Calculated properties

Zr₂Ir₂GeTe(201) (space group P-4m2, No. 115)
functional: DFT (PBEsol)
remark: may be polar
surface energy: 1.7 J/m2

Bi₆PoO₁₂ (space group R-3, No. 148), temperature: 900, bands: hse06, carriers: electrons, doping: 19
functional: AMSET without the carriers' screening of phonons (r2SCAN's bands fitted to HSE06's, with spin-orbit coupling)
Seebeck coefficient with 10¹⁹ electrons per cm³ at 900 K by AMSET: -513 μV/K
peak power factor with electrons at 900 K by AMSET: 0.4 μW/(cm K²)
peak power factor with electrons at 900 K by AMSET along the best axis: 0.8 μW/(cm K²)
ratio of the best axis's peak power factor with electrons at 900 K by AMSET to the worst axis's at that doping: 5.6
peak figure of merit with electrons at 900 K for an assumed lattice: 0.03

ScVB₃ (space group Cmcm, No. 63)
functional: r2SCAN meta-GGA
density: 4.46 g/cm³
cohesive energy: 6.26 eV/atom
states at Fermi level: 0.38 per eV per atom

Zn2AlTaN4 (space group I-42m), temperature: 300
functional: r2SCAN meta-GGA
lattice thermal conductivity in its best direction at 300 K by the Boltzmann equation in r2SCAN: 47.01 W/(m K)
mean lattice thermal conductivity with one isotope of each element at 300 K by the Boltzmann equation in r2SCAN: 47.26 W/(m K)
share of the heat-carrying phonons' scattering that is by four-phonon collisions at 300 K by the Boltzmann equation in r2SCAN: 4.7 %
free path beyond which half of the heat is carried at 300 K by the Boltzmann equation in r2SCAN: 251.8 nm
lattice thermal conductivity along a at 300 K by the Boltzmann equation in r2SCAN: 47.01 W/(m K)
lattice thermal conductivity along b at 300 K by the Boltzmann equation in r2SCAN: 47.01 W/(m K)

Lu9Fe5C9 (space group P21/m)
functional: r2SCAN meta-GGA
bulk modulus: 123 GPa

LiTaO₂ (space group R3m, No. 160)
functional: r2SCAN meta-GGA
volume: 10 Å³/atom

TlCuO (space group P2₁2₁2₁, No. 19)
functional: r2SCAN+U
shear modulus: 8 GPa
Young's modulus: 20 GPa

divanadium pentoxide (space group Pmmn, No. 59)
functional: HSE06 hybrid DFT
net magnetic moment: 0.0 μB/atom

HfSnC₆ (space group P6₃mc, No. 186)
functional: r2SCAN meta-GGA
hydrostatic piezoelectric coefficient: 11.2 pC/N
least principal strain coefficient in a field along the polar axis: -1.9 pC/N
largest piezoelectric shear coefficient: 5.9 pC/N
largest coupling of a shear thickness vibration: 0.4 %

MgIn₆As₄Se₄ (space group F-43m, No. 216)
functional: r2SCAN+rVV10
formation energy: -0.6 eV/atom

LiBeP(111) (space group F-43m, No. 216)
functional: r2SCAN+rVV10
remark: may be polar
surface energy: 0.8 J/m2

CaMgSi4 (space group Immm)
functional: r2SCAN meta-GGA
formation energy: -0.1 eV/atom